Crystal  Space group  Functional  Computed least direct gap [eV]  Computed band gap with spin-orbit coupling [eV]
C5H5BBrNO2  P21/c  HSE06  4.51  4.50